Simulation summary

[HSE06] PbZr2HfO8 in #121 (remark: doubtful: it includes the strain energy of another functional's geometry): energy of mixing from Zr3PbO8 and Hf3PbO8 in the I-42m structure = -1.498 meV/atom